Calculated properties

clean Cu(111), Cl atom (in CH3Cl2Si; bonded to Si, and to Cu of the surface) of reacted SiMeCl3 (split into CH3Cl2Si (on Cu) and Cl (on Cu)), coverage 1.14 per nm² by r2SCAN+rVV10 (remark: other products may be lower) -> bond length d(Cl-Si) 2.16 angstrom, distance from adsorbate Cl to the bonded surface Cu atom 2.54 angstrom, z − z(top heavy atom of the adsorbate-free surface) 2.6 angstrom
bare Si(100) p(2×2) surface with tilted dimers, Cl atom (bonded to Si of the surface) of the adsorbed product of the step MoO2Cl2 → MoO2Cl* + Cl*, coverage 0.85 per nm² by r2SCAN+rVV10 (remark: the product may have lower forms) -> distance from adsorbate Cl to the bonded surface Si atom 2.07 angstrom, z − z(top heavy atom of the adsorbate-free surface) 1.6 angstrom
pristine (010) facet of Pnma NiSi (smallest lattice constant b), Cl atom (bonded to Si, and to Ni of the surface; one of 2 alike) of intact adsorbed SiCl4, coverage 0.89 per nm² by r2SCAN+rVV10 (remark: the thin slab distorts; the surface is metastable, as it has a lower form; at best metastable, as a reacted form is lower) -> bond length d(Cl-Si) 2.38 angstrom, distance from adsorbate Cl to the bonded surface Ni atom 2.34 angstrom, z − z(top heavy atom of the adsorbate-free surface) 2.1 angstrom
clean (110)-oriented NiAl surface, Cl atom (bonded to Si) of intact adsorbed SiH3Cl, coverage 1.08 per nm² by r2SCAN+rVV10 (remark: partly dissociated, with a bond stretched by over 18%; at best metastable, as a reacted form is lower) -> bond length d(Cl-Si) 2.10 angstrom, z − z(top heavy atom of the adsorbate-free surface) 3.0 angstrom